Calculated properties

Calculations on the reaction 2 Co(iPr-amd)2(g) + 1/2 Si2Cl6(g) → Co2Si(s) + 7/2 CH3CH(CH3)NC(CH3)NC(CH3)CH3(g) + CH3CHCH2(g) + 1/2 CH3CN(g) + 3 HCl(g) + 1/2 NH3(g) (iPr-amd: N,N'-diisopropylacetamidinate) with ωB97M-V with measured sublimation enthalpies and rev-vdW-DF2's formation energy of the solid (remark: this method missed its lab check) yield an enthalpy of reaction at 298 K of 3.16 eV.

Calculations on the O atom (of those within 4 Å) whose 1s level changes most at an O vacancy holding one H (charge +1) in a-In–Ga–Zn–O with cation ratio In:Ga:Zn = 1:3:6 with r2SCAN ΔSCF (remark: not checked against measurements; a learned potential made the glass; without the cell's charged background, about 0.2 eV higher per unit of positive charge; some sites include a lasting rearrangement of the glass) yield a mean O 1s core-level binding-energy shift over the 3 sites bonded to 1 In, 1 Ga and 2 Zn (relative to the O mean in the defect-free film) of 0.42 eV.

With HSE, we obtain for N on P's site next to a vacancy of In in zinc-blende InP (F-43m) (charge -2, spin 1/2, about Cs symmetry, nucleus: P with 4 In at 2.56 to 2.58 Å, 4.06 Å from the atom with the most spin, mean of 2 alike) a local spin population from Voronoi analysis of 0.039 electrons, a spin-up minus spin-down s occupation in the atom's PAW sphere of 0.002 electrons and a site-projected net spin of p character (PAW sphere) of 0.022 electrons.

With ωB97M-V/C-PCM//B3LYP-D4, we obtain for the aqueous cleavage of the Ge-Si bond of Ge(SiH3)(OH)F-SiH3 (a cluster model of SiGe) by water (3 further explicit waters, in pure water, associative path) (remark: this method missed its lab check; the change with temperature is unreliable; ωB97M-V's barriers for Ge and SiGe are far above those from measured etch rates) a log10(k_Eyring/s⁻¹) per bond at 80 °C in pure water of -13.5 and a log10(k_Eyring/s⁻¹) per bond at 160 °C in pure water of -10.1.

With HSE06 on r2SCAN+rVV10 geometries, we obtain for the polar Pca2₁ phase of HfO2 with 6.25 cat.% Sc and compensating vacancies on 1.56% of O sites ((001) film, in-plane biaxial strain +2%, a single quasi-random Hf30Sc2O63 configuration, best (lowest) unconstrained path found for reversing P in 32 f.u.) a calculated E_gap (at the transition state) of 5.29 eV.

With PW6B95-D3(BJ)//ωB97X-D3(BJ), we obtain for the gas-phase protolysis Pt(acac)2 + H2O2 → Pt(acac)(OOH) + Hacac (Hacac: acetylacetone (enol), acac: acetylacetonate) (remark: the same calculation in ωB97M-V missed its lab check on transition metals' reaction enthalpies) a H(products) − H(reactants) at 298 K of 125.5 kJ/mol.

Calculations on bond scission in adsorbed CH3N yielding CH3* + N* on the Ni/Si termination of NiSi(010) (Miller indices for b < a < c) with optB88-vdW//rev-vdW-DF2 (remark: not checked against measurements) yield a ΔE of reaction with adsorbates at infinite separation of -0.43 eV.

With transition-state theory on PBEsol with r2SCAN+rVV10's prefactor, we obtain for a single Rh atom adsorbed on monolayer 1T-SnS2 (remark: the same calculation in r2SCAN+rVV10 missed its lab check on barriers) a surface-diffusion hop rate per path, lowest-barrier direction, 25 °C of 1e-15 s⁻¹, a surface-diffusion hop rate per path, lowest-barrier direction, 100 °C of 4.1e-10 s⁻¹, a surface-diffusion hop rate per path, lowest-barrier direction, 250 °C of 0.0010 s⁻¹ and a surface-diffusion hop rate per path, lowest-barrier direction, 400 °C of 3.5 s⁻¹.

Calculations on interstitial F in the subsurface of Si-terminated Mo3Si(110) (4.4 F/nm² adlayer (3 per cell), weakest-bound atom placed in its most stable position 2.15 to 4.3 Å beneath the surface, all others adsorbed) with RPBE on rescaled rev-vdW-DF2 geometries (remark: the same calculation in rev-vdW-DF2 missed its lab check on pure metals) yield an energy relative to the adsorbed state F* of 5.53 eV.

With BEEF-vdW on rescaled rev-vdW-DF2 geometries, we obtain for Ta_Si in C54-TiSi2(131) (Si/Ti termination, site depth 2.8 Å) (lattice constants ordered a < b < c) (remark: the same calculation in rev-vdW-DF2 missed its lab check on pure metals) an energy to replace one silicon atom with tantalum using the elemental solids as reservoirs of 1.21 eV and an E_seg (vs. equivalent site 4.6 Å deep, negative when this site is preferred) of -0.36 eV.

With r2SCAN+rVV10//rev-vdW-DF2, we obtain for the reaction Cu(hfac)(vtms)* → Cu(hfac)* + vtms* on Cu(111) (hfac: hexafluoroacetylacetonate, vtms: vinyltrimethylsilane, SiC5H12) (remark: this method puts whole depositions too far uphill) a ΔE of reaction with adsorbates at infinite separation of 0.34 eV.

Calculations on the reaction Si-Si + NH3 → Si-NH2 + H-Si of one molecule with one Si-Si bond in Si-rich a-SiN:H with 13 at.% H (Si52N56H16 model) (at one 2.6 Å bond picked for a low transition state, with the attacked Si bonded to 2 N and 2 Si, and the leaving Si to 1 N and 3 Si at angles of 109°, 112° and 126° to the bond, with the molecule beside it, before it reacts) with r2SCAN+rVV10 (remark: the glass is a bond-switching model) yield a net charge on the attacked Si by Bader partitioning of 2.06 e, an atoms-in-molecules (AIM) net charge of the leaving silicon of 0.93 e, a Bader charge on the N atom of the molecule of -1.31 e and a Bader charge of the transferred hydrogen of 0.44 e.

With GGA-PBEsol, we obtain for randomly distributed W_Ta substitutional defects in Ta (Im-3m) (12.0 defects per 100 lattice sites) a theoretical density of 17.5 g/cm3 and a volume dilatation referred to a perfect lattice of as many sites (uncertain by no less than 0.5 percentage points) of -1.6 %.

Calculations on the reaction Ru(dmpd)2* + O* → Ru(dmpd)* + CH3C(CH2)CHC(CH2)(CH3)O* on Ru(10-15) precovered with 5.9 O per nm² (1.69 nm² cell, dmpd: 2,4-dimethylpentadienyl) with optB88-vdW//rev-vdW-DF2 (remark: the same calculation in rev-vdW-DF2 missed its lab check on clean surfaces' barriers; the layer rearranges into a higher form than its reference, and a lower one may exist; the search may have missed a lower arrangement of the layer; DFT didn't follow the whole path; it binds differently on the clean surface; the clean surface's cell may differ in width; the clean surface's value is doubtful) yield a TS energy shift, covered minus clean surface, gas-referenced of 1.29 eV.

With PBEsol at r2SCAN's lattice, we obtain for Al on Si's site next to interstitial Cr in diamond cubic Si (Fd-3m) (charge +1, Cs but nearly C3v symmetry, atom: the defect's Al, with 4 Si and 1 Cr as neighbours) a highest single-atom vibrational wavenumber in a 64-site cell with one k-point and all other atoms frozen of 425 cm^-1.

With ωB97X-D3(BJ), we obtain for the protolytic elimination of HF from GaH2F + H2 to form GaH3 in the gas phase a Δ‡S at 298 K and 1 bar (singlet PES, referenced to separated reactants) of -114.9 J/(mol K) and a ZPE correction to the singlet barrier height measured from the isolated reactants of 11.5 kJ/mol.

With r2SCAN on HSE06 geometries, we obtain for an interstitial W atom (W_i) in GaN (charge +1, spin 1/2, about Cs symmetry, nucleus: Ga with 4 N at 1.89 to 1.98 Å and 1 W at 2.57 Å, 2.57 Å from the atom with the most spin) (remark: the isotropic part lacks core polarization; in a test radical the isotropic part was over 25% off the all-electron value) a ⁶⁹Ga isotropic hyperfine coupling of -41.9 MHz and a Ga-69 dipolar hyperfine constant A_dip (A∥ = A_iso + 2A_dip) of 2.98 MHz.

Calculations on an ordered monolayer of the phosphonic acid C12H27O3P (R-PO(OH)2 → RPO3H* + ½ H2, R = dodecyl) on bare CoSi2(111), ending in a Si-Co-Si trilayer (Γ = 4.1 molecules nm⁻², 2/cell) with r2SCAN+rVV10 on rev-vdW-DF2 geometries (remark: this kind of calculation missed its lab check; such changes were mostly too negative; a proton has passed between the heads, so the equation gives their average form; includes a rearrangement of the surface) yield a WF shift vs. uncoated substrate of -3.31 eV.

With HISS, we obtain for Sn on Zn's site in zinc-blende ZnSe (F-43m) (net spin 1 μB at charge +1 and 0 μB at charge 0) (remark: such values missed their lab check) an emission linewidth at 0 K for electron capture by the +1 charge state of 0.24 eV and an emission bandwidth at 0 K for hole capture by a center of charge 0 of 0.22 eV.

With LDA on r2SCAN+rVV10 geometries, we obtain for a ferroelectric o-phase (Pca21) Hf0.5Zr0.5O2 (001) layer between two grounded Mo (110) contacts (8 cation layers thick, ordered cation sublattice, bcc Mo matched to the film's in-plane cell, single-domain model with abrupt interfaces, polarization taken relative to cubic fluorite, Ru-substituted first electrode plane at the top interface) (remark: not checked against measurements; an electrode reconstructed) a difference in average electron barrier height of the two interfaces (polarization up minus down) of 0.43 eV and an energy of the up-polarized state relative to the down-polarized state of -0.79 J m⁻².

Calculations on the breaking of the Si-N bond by OH⁻(aq) in SiN_x modeled as the cluster Si(NH2)3-NH2 (cluster-continuum, 1 added explicit waters, etchant at 1 M, addition–elimination via an adduct) with ωB97M-V/C-PCM//B3LYP-D4 (remark: this method missed its lab check; the change with temperature is unreliable; with so few waters the barrier may be far off; ωB97M-V's Si-N barriers are far below those from measured etch rates) yield a decadic logarithm of the Eyring–Polanyi rate per bond in s⁻¹ at 80 °C with etchant at 1 mol dm⁻³ of 4.3.

Calculations on Sc replacing Cu (Sc_Cu) in CuAl2 (I4/mcm) with r²SCAN (remark: not checked against measurements) yield a solution energy of Sc relative to bulk Sc and bulk Cu of 1.70 eV.

With rev-vdW-DF2, we obtain for the reaction Ru(chd)(CO)3* → Ru(chd)(CO)2* + CO* on Al-terminated RuAl(100) precovered with 6.2 CH3 per nm² (1.61 nm² cell, chd: 1,3-cyclohexadiene) (remark: this method missed its lab check on clean surfaces' barriers) an activation energy (Ea) relative to the adsorbed reactant state of 1.70 eV, a TS energy vs. gas-phase reactant of 1.02 eV and a TS energy shift, covered minus clean surface, gas-referenced of 1.94 eV.

Calculations on cyclo[C(CH3)CH(O)CHCCH]* + O* → cyclo[C(CH3)CCCHCH(O)]* + OH* on Ir(100) with RPBE//rev-vdW-DF2 (remark: not checked against measurements) yield a ΔE of reaction with adsorbates at infinite separation of -0.12 eV.

Calculations on Sn–O bond cleavage in the tin silicate cluster model SnF3–OSi(OH)3 by aqueous H2O2 with the reagent's O–O bond left intact (explicit solvation by 3 further H2O, 1 mol dm⁻³ etchant, mechanism in which the metal first coordinates the new ligand) with ωB97M-V/C-PCM//B3LYP-D4 (remark: this method missed its lab check; includes the metal's uptake of water; the metal may hold too few waters; forms with a further bridge, which can be much lower, were left out) yield a G(product complex) − G(separated reactants) at 25 °C of -96.8 kJ/mol.

Calculations on antipolar orthorhombic Pbca HfO2 with cation fractions of 6.25% aluminum and 6.25% vanadium (no applied stress, one SQS realization with cell contents Hf28Al2V2O64) with r²SCAN (remark: not checked against measurements) yield a ΔE vs. Pca2_1 of 25.4 meV per formula unit.

Calculations on Au on Mo's site in α-MoO3 (Pnma) with HSE (remark: spin-orbit coupling matters here, and is left out; less sure for a partly filled d or f shell; the carriers may be the host's own; a charge may not be stable; the host's gap is unsure) yield an ε(3−/4−) − Ev of 3.01 eV and an Ec − ε(3−/4−) of 0.50 eV.

With LAK on r2SCAN geometries, we obtain for a Zn atom (bonded to 4 O; 3.13 Å from the defect) at interstitial H (charge -1; as a hydroxyl; nearest metals Zn at 2.4 Å, Zn at 2.5 Å, In at 2.7 Å, In at 3.0 Å and Zn at 3.1 Å) in a-In–Ga–Zn–O with cation ratio In:Ga:Zn = 5:1:3 (remark: such values missed their lab check; a learned potential made the glass; it may ionize in a larger cell; metals trap two of the electrons, and in HSE06 such forms are almost never as stable as charge +1) a C_Q (e²qQ/h) of ⁶⁷Zn of 20.2 MHz.

Calculations on a complex of C replacing Si and Ge replacing Si (C_Si–Ge_Si) in α-quartz SiO2 (P3221) (spin magnetic moments of 1 and 0 μB in charge states -1 and -2, respectively) with HISS (remark: one charge is never the lowest (negative U); the same atoms are lower as another defect; such values missed their lab check) yield an emission bandwidth at 0 K for hole capture by a center of charge -2 of 0.65 eV.

Calculations on an In atom (bonded to 6 O at 2.08 to 2.48 Å) in a-In–Ga–Zn–O with cation ratio In:Ga:Zn = 2:1:3 (defect-free, melt-quenched sample 6) with HSE06 on r2SCAN geometries (remark: such values missed their lab check, which had only other elements; a learned potential made the glass) yield a ¹¹⁵In NQCC (C_Q) of -217 MHz.

With r²SCAN, we obtain for a complex of substitutional P and substitutional Sb (P_Ge–Sb_Ge) in Ge (trigonal C_3v center with net charge 0, cell parameters taken from experiment) a ⟨d(P–Ge)⟩ (defect P, 3 neighbors, 64-site cell, 1 k-point) of 2.344 Å and a total spin moment m_spin of 0 Bohr magnetons.

With TASK, we obtain for V_N defect in the interface region of Si2N2O on Si(001) (a-Si2N2O side, 1.4 Å from interface 1, site with 3 Si nearest neighbors) (remark: one site in one model; one charge is only metastable; includes a wider rearrangement of the stack; the same calculation in HSE06 missed its lab check) an energy of the +1/-1 charge transition level above the valence-band maximum of silicon of 1.08 eV.